DFT-r2SCAN predicts that an In atom (bonded to 6 O; 3.81 Å from the defect) at interstitial H (charge -1; as a hydroxyl; nearest metals Ga at 2.4 Å, Zn at 2.6 Å, In at 2.8 Å, Zn at 3.3 Å and Zn at 3.4 Å) in amorphous InGaZnO4 of low density (4.75 g/cm³) (remark: not checked against measurements; a learned potential made the glass; metals trap two of the electrons, and in HSE06 such forms are almost never as stable as charge +1; includes a lasting rearrangement of the glass; without the cell's charged background, about 0.2 eV higher per unit of positive charge; with the core hole its sign may differ) has an initial-state In 1s binding-energy shift (relative to its element's mean in the defect-free film) of -0.05 eV and an initial-state In 1s binding-energy shift (relative to the same atom without the defect) of -0.12 eV.
DFT-r2SCAN predicts that an In atom (bonded to 5 O; to 4 O without the defect; 2.91 Å from the defect) at an O vacancy holding two H (charge +2; as one H on metal and a hydroxyl; the missing O was bonded to 3 In and 1 Zn; nearest metals Zn at 1.8 Å, In at 2.1 Å, In at 2.4 Å, In at 2.4 Å and Ga at 3.8 Å) in amorphous indium gallium zinc oxide with an atomic ratio of In:Ga:Zn = 2:1:1 (remark: not checked against measurements; a learned potential made the glass; without the cell's charged background, about 0.2 eV higher per unit of positive charge; with the core hole its sign may differ) has an initial-state In 1s binding-energy shift (relative to its element's mean in the defect-free film) of 0.44 eV and an initial-state In 1s binding-energy shift (relative to the same atom without the defect) of 0.24 eV.
DFT-r2SCAN predicts that an In atom (bonded to 6 O; 2.67 Å from the defect) at interstitial H (charge -1; as a hydroxyl; nearest metals Ga at 2.4 Å, In at 2.4 Å, Ga at 2.4 Å, In at 2.7 Å and Ga at 2.7 Å) in amorphous indium-gallium oxide (2:1 In:Ga) (remark: not checked against measurements; a learned potential made the glass; the structure isn't a minimum in HSE06; metals trap two of the electrons, and in HSE06 such forms are almost never as stable as charge +1; without the cell's charged background, about 0.2 eV higher per unit of positive charge; with the core hole its sign may differ) has an initial-state In 1s binding-energy shift (relative to its element's mean in the defect-free film) of 0.72 eV and an initial-state In 1s binding-energy shift (relative to the same atom without the defect) of 0.22 eV.
DFT-r2SCAN predicts that an In atom (bonded to 6 O; 3.64 Å from the defect) at an O vacancy holding one H (charge +1; as H on metal; the missing O was bonded to 1 In and 3 Zn; nearest metals Zn at 1.9 Å, Zn at 2.0 Å, Zn at 2.1 Å, Zn at 2.7 Å and In at 3.0 Å) in amorphous indium-zinc oxide (1:1 In:Zn) (remark: not checked against measurements; a learned potential made the glass; includes a lasting rearrangement of the glass; without the cell's charged background, about 0.2 eV higher per unit of positive charge; with the core hole its sign may differ) has an initial-state In 1s binding-energy shift (relative to its element's mean in the defect-free film) of -0.27 eV and an initial-state In 1s binding-energy shift (relative to the same atom without the defect) of -0.18 eV.
DFT-r2SCAN predicts that an In atom (bonded to 5 O; 2.83 Å from the defect) at an O vacancy holding one H (charge -1; as H on metal; the missing O was bonded to 2 In and 1 Ga; nearest metals Ga at 2.0 Å, In at 2.7 Å, In at 3.0 Å, In at 3.1 Å and In at 3.4 Å) in amorphous indium gallium zinc oxide with an atomic ratio of In:Ga:Zn = 10:1:1 (remark: not checked against measurements; a learned potential made the glass; it may ionize in a larger cell; metals trap two of the electrons, and in HSE06 such forms are almost never as stable as charge +1; includes a lasting rearrangement of the glass; without the cell's charged background, about 0.2 eV higher per unit of positive charge; with the core hole its sign may differ) has an initial-state In 1s binding-energy shift (relative to its element's mean in the defect-free film) of 0.50 eV and an initial-state In 1s binding-energy shift (relative to the same atom without the defect) of 0.40 eV.
DFT-r2SCAN predicts that an In atom (bonded to 6 O; 2.12 Å from the defect) at an O vacancy (charge +2; the missing O was bonded to 1 In and 2 Ga; nearest metals In at 2.1 Å, Ga at 2.3 Å, Ga at 2.5 Å, Ga at 2.6 Å and Ga at 3.5 Å) in amorphous indium gallium zinc oxide with an atomic ratio of In:Ga:Zn = 2:3:1 (remark: not checked against measurements; a learned potential made the glass; without the cell's charged background, about 0.2 eV higher per unit of positive charge; with the core hole its sign may differ) has an initial-state In 1s binding-energy shift (relative to its element's mean in the defect-free film) of 0.35 eV and an initial-state In 1s binding-energy shift (relative to the same atom without the defect) of 0.07 eV.
DFT-r2SCAN gives an In atom (bonded to 5 O; to 6 O without the defect; 3.83 Å from the defect) at an O vacancy holding two H (charge 0; as two H on metals; the missing O was bonded to 1 Ga and 2 Zn; nearest metals Zn at 1.8 Å, Zn at 1.9 Å, Ga at 2.4 Å, Zn at 3.3 Å and Ga at 3.3 Å) in amorphous indium gallium zinc oxide with an atomic ratio of In:Ga:Zn = 1:1:4 (remark: not checked against measurements; a learned potential made the glass; with the core hole its sign may differ) an initial-state In 1s binding-energy shift (relative to its element's mean in the defect-free film) of 0.08 eV and an initial-state In 1s binding-energy shift (relative to the same atom without the defect) of 0.08 eV.
DFT-r2SCAN gives an In atom (neighbours O at 2.00, 2.06, 2.08 and 2.12 Å; nearest metal Ga at 3.15 Å; 2.1 Å from the defect) at an O vacancy (charge +2; the missing O was bonded to 3 In and 1 Zn; nearest metals In at 2.1 Å, Zn at 2.1 Å, In at 2.3 Å, In at 2.7 Å and In at 3.3 Å) in amorphous In-Ga-Zn oxide (In:Ga:Zn = 2:1:2) (remark: not checked against measurements; a learned potential made the glass; without the cell's charged background, about 0.2 eV higher per unit of positive charge; with the core hole its sign may differ) an initial-state In 1s binding-energy shift (relative to its element's mean in the defect-free film) of 0.61 eV and an initial-state In 1s binding-energy shift (relative to the same atom without the defect) of 0.61 eV.
DFT-r2SCAN gives an In atom (bonded to 5 O; 2.12 Å from the defect) at an O vacancy (charge +2; the missing O was bonded to 3 In; nearest metals In at 2.1 Å, In at 2.4 Å, In at 2.5 Å, Ga at 3.1 Å and Zn at 3.5 Å) in amorphous indium gallium zinc oxide with an atomic ratio of In:Ga:Zn = 5:1:3 (remark: not checked against measurements; a learned potential made the glass; without the cell's charged background, about 0.2 eV higher per unit of positive charge; with the core hole its sign may differ) an initial-state In 1s binding-energy shift (relative to its element's mean in the defect-free film) of 0.21 eV and an initial-state In 1s binding-energy shift (relative to the same atom without the defect) of 0.49 eV.
DFT-r2SCAN gives an In atom (neighbours O at 2.06, 2.12, 2.16 and 2.18 Å; H at 1.87 Å; nearest metal Zn at 3.08 Å; 1.87 Å from the defect) at an O vacancy holding one H (charge +1; as H on metal; the missing O was bonded to 3 In; nearest metals In at 2.1 Å, In at 2.2 Å, In at 2.6 Å, Zn at 3.3 Å and Zn at 3.5 Å) in amorphous indium gallium zinc oxide with an atomic ratio of In:Ga:Zn = 3:1:2 (remark: not checked against measurements; a learned potential made the glass; without the cell's charged background, about 0.2 eV higher per unit of positive charge; with the core hole its sign may differ) an initial-state In 1s binding-energy shift (relative to its element's mean in the defect-free film) of 0.10 eV and an initial-state In 1s binding-energy shift (relative to the same atom without the defect) of 0.24 eV.
DFT-r2SCAN gives an In atom (bonded to 6 O; 3.79 Å from the defect) at interstitial H (charge +1; as a hydroxyl; nearest metals Zn at 2.3 Å, In at 2.6 Å, In at 2.6 Å, Zn at 2.6 Å and In at 2.9 Å) in amorphous indium-zinc oxide (2:1 In:Zn) (remark: not checked against measurements; a learned potential made the glass; without the cell's charged background, about 0.2 eV higher per unit of positive charge; with the core hole its sign may differ) an initial-state In 1s binding-energy shift (relative to its element's mean in the defect-free film) of 0.13 eV and an initial-state In 1s binding-energy shift (relative to the same atom without the defect) of -0.05 eV.
DFT-r2SCAN gives an In atom (bonded to 6 O; 2.63 Å from the defect) at interstitial H (charge +1; as a hydroxyl; nearest metals In at 2.3 Å, Ga at 2.6 Å, In at 2.6 Å, In at 2.7 Å and Ga at 2.9 Å) in amorphous indium gallium zinc oxide with an atomic ratio of In:Ga:Zn = 2:2:1 (remark: not checked against measurements; a learned potential made the glass; without the cell's charged background, about 0.2 eV higher per unit of positive charge; with the core hole its sign may differ) an initial-state In 1s binding-energy shift (relative to its element's mean in the defect-free film) of -0.13 eV and an initial-state In 1s binding-energy shift (relative to the same atom without the defect) of -0.11 eV.
DFT-r2SCAN gives an In atom (bonded to 5 O and 1 H; to 6 O without the defect; 2.12 Å from the defect) at an O vacancy holding one H (charge +1; as H on metal; the missing O was bonded to 3 In and 1 Ga; nearest metals In at 1.9 Å, In at 2.2 Å, In at 2.6 Å, Ga at 2.7 Å and In at 3.8 Å) in amorphous In-Ga-Zn oxide (In:Ga:Zn = 3:2:1) (remark: not checked against measurements; a learned potential made the glass; without the cell's charged background, about 0.2 eV higher per unit of positive charge; with the core hole its sign may differ) an initial-state In 1s binding-energy shift (relative to its element's mean in the defect-free film) of 0.12 eV and an initial-state In 1s binding-energy shift (relative to the same atom without the defect) of 0.23 eV.
DFT-r2SCAN predicts that an In atom (bonded to 6 O; 3.90 Å from the defect) at interstitial H (charge -1; as H on metal; nearest metals In at 1.9 Å, Ga at 2.0 Å, Ga at 2.1 Å, Ga at 2.8 Å and Zn at 3.4 Å) in amorphous indium gallium zinc oxide with an atomic ratio of In:Ga:Zn = 4:2:3 (remark: not checked against measurements; a learned potential made the glass; usually not the lowest form at this charge; without the cell's charged background, about 0.2 eV higher per unit of positive charge; with the core hole its sign may differ) has an initial-state In 1s binding-energy shift (relative to its element's mean in the defect-free film) of 0.19 eV and an initial-state In 1s binding-energy shift (relative to the same atom without the defect) of -0.03 eV.
DFT-r2SCAN predicts that an In atom (bonded to 5 O; to 6 O without the defect; 2.71 Å from the defect) at an O vacancy holding two H (charge +2; as one H on metal and a hydroxyl; the missing O was bonded to 4 In and 1 Zn; nearest metals Zn at 2.0 Å, In at 2.3 Å, In at 2.6 Å, In at 2.7 Å and In at 2.8 Å) in amorphous indium-zinc oxide (5:1 In:Zn) (remark: not checked against measurements; a learned potential made the glass; without the cell's charged background, about 0.2 eV higher per unit of positive charge; with the core hole its sign may differ) has an initial-state In 1s binding-energy shift (relative to its element's mean in the defect-free film) of 0.51 eV and an initial-state In 1s binding-energy shift (relative to the same atom without the defect) of 0.41 eV.
DFT-r2SCAN gives an In atom (bonded to 5 O; to 6 O without the defect; 2.67 Å from the defect) at an O vacancy (charge +2; the missing O was bonded to 2 In and 2 Zn; nearest metals In at 2.5 Å, Zn at 2.6 Å, Zn at 2.6 Å, Zn at 2.6 Å and In at 2.7 Å) in amorphous indium gallium zinc oxide with an atomic ratio of In:Ga:Zn = 5:1:6 (remark: not checked against measurements; a learned potential made the glass; without the cell's charged background, about 0.2 eV higher per unit of positive charge; with the core hole its sign may differ) an initial-state In 1s binding-energy shift (relative to its element's mean in the defect-free film) of 0.25 eV and an initial-state In 1s binding-energy shift (relative to the same atom without the defect) of 0.08 eV.
DFT-r2SCAN gives an In atom (bonded to 6 O; 3.88 Å from the defect) at an O vacancy holding two H (charge 0; as two H on metals; the missing O was bonded to 2 In, 1 Ga and 1 Zn; nearest metals Ga at 2.0 Å, In at 2.4 Å, Zn at 2.4 Å, In at 2.5 Å and In at 3.2 Å) in amorphous indium gallium zinc oxide with an atomic ratio of In:Ga:Zn = 4:1:1 (remark: not checked against measurements; a learned potential made the glass; with the core hole its sign may differ) an initial-state In 1s binding-energy shift (relative to its element's mean in the defect-free film) of -0.14 eV and an initial-state In 1s binding-energy shift (relative to the same atom without the defect) of -0.06 eV.
DFT-r2SCAN gives an In atom (bonded to 5 O; 3.42 Å from the defect) at an O vacancy (charge 0; the missing O was bonded to 1 In, 1 Ga and 1 Zn; nearest metals Ga at 1.4 Å, Zn at 1.6 Å, In at 2.4 Å, Ga at 3.1 Å and In at 3.4 Å) in amorphous indium gallium zinc oxide with an atomic ratio of In:Ga:Zn = 1:3:2 (remark: not checked against measurements; a learned potential made the glass; with the core hole its sign may differ) an initial-state In 1s binding-energy shift (relative to its element's mean in the defect-free film) of 0.26 eV and an initial-state In 1s binding-energy shift (relative to the same atom without the defect) of -0.04 eV.
DFT-r2SCAN predicts that an In atom (bonded to 5 O; 3.76 Å from the defect) at interstitial H (charge -1; as H on metal; nearest metals In at 1.8 Å, Ga at 1.8 Å, In at 3.1 Å, Ga at 3.1 Å and In at 3.4 Å) in amorphous indium gallium zinc oxide with an atomic ratio of In:Ga:Zn = 3:1:1 (remark: not checked against measurements; a learned potential made the glass; usually not the lowest form at this charge; without the cell's charged background, about 0.2 eV higher per unit of positive charge; with the core hole its sign may differ) has an initial-state In 1s binding-energy shift (relative to its element's mean in the defect-free film) of -0.01 eV and an initial-state In 1s binding-energy shift (relative to the same atom without the defect) of -0.10 eV.
DFT-r2SCAN gives an In atom (neighbours O at 2.07, 2.08, 2.25 and 2.26 Å; H at 1.71 Å; nearest metal Zn at 2.96 Å; 1.71 Å from the defect) at an O vacancy holding two H (charge 0; as two H on metals; the missing O was bonded to 2 In and 2 Zn; nearest metals Zn at 2.1 Å, Zn at 2.2 Å, In at 2.2 Å, In at 2.5 Å and Zn at 3.5 Å) in amorphous indium gallium zinc oxide with an atomic ratio of In:Ga:Zn = 1:1:2 (remark: not checked against measurements; a learned potential made the glass; with the core hole its sign may differ) an initial-state In 1s binding-energy shift (relative to its element's mean in the defect-free film) of 0.41 eV and an initial-state In 1s binding-energy shift (relative to the same atom without the defect) of 0.14 eV.
DFT-r2SCAN predicts that an In atom (bonded to 7 O; to 6 O without the defect; 3.18 Å from the defect) at interstitial H (charge +1; as a hydroxyl; nearest metals In at 2.7 Å, In at 2.7 Å, In at 2.9 Å, Ga at 2.9 Å and In at 3.0 Å) in amorphous In-Ga oxide (In:Ga = 1:1) (remark: not checked against measurements; a learned potential made the glass; without the cell's charged background, about 0.2 eV higher per unit of positive charge; with the core hole its sign may differ) has an initial-state In 1s binding-energy shift (relative to its element's mean in the defect-free film) of 0.28 eV and an initial-state In 1s binding-energy shift (relative to the same atom without the defect) of 0.14 eV.
DFT-r2SCAN predicts that an In atom (neighbours O at 2.09, 2.13, 2.21, 2.22 and 2.40 Å; H at 2.00 Å; nearest metal In at 3.35 Å; 2.0 Å from the defect) at interstitial H (charge -1; as H on metal; nearest metals In at 2.0 Å, In at 2.0 Å, In at 2.6 Å, In at 2.8 Å and In at 3.4 Å) in amorphous In2O3 (remark: not checked against measurements; a learned potential made the glass; usually not the lowest form at this charge; without the cell's charged background, about 0.2 eV higher per unit of positive charge; with the core hole its sign may differ) has an initial-state In 1s binding-energy shift (relative to its element's mean in the defect-free film) of -0.12 eV and an initial-state In 1s binding-energy shift (relative to the same atom without the defect) of -0.11 eV.
DFT-r2SCAN gives an In atom (bonded to 5 O; 3.91 Å from the defect) (the higher in shift of 2 such) at an O vacancy (charge 0; the missing O was bonded to 2 In and 3 Zn; nearest metals Zn at 2.0 Å, In at 2.0 Å, Zn at 2.1 Å, In at 2.2 Å and Zn at 2.5 Å) in amorphous In-Zn oxide (In:Zn = 1:2) (remark: not checked against measurements; a learned potential made the glass; it may ionize in a larger cell; with the core hole its sign may differ) an initial-state In 1s binding-energy shift (relative to its element's mean in the defect-free film) of 0.37 eV and an initial-state In 1s binding-energy shift (relative to the same atom without the defect) of 0.10 eV.
DFT-r2SCAN predicts that an In atom (bonded to 6 O; 3.41 Å from the defect) at interstitial H (charge +1; as a hydroxyl; nearest metals Ga at 2.3 Å, In at 2.6 Å, In at 2.8 Å, In at 3.0 Å and In at 3.0 Å) in amorphous indium-gallium oxide (3:1 In:Ga) (remark: not checked against measurements; a learned potential made the glass; without the cell's charged background, about 0.2 eV higher per unit of positive charge; with the core hole its sign may differ) has an initial-state In 1s binding-energy shift (relative to its element's mean in the defect-free film) of 0.20 eV and an initial-state In 1s binding-energy shift (relative to the same atom without the defect) of 0.00 eV.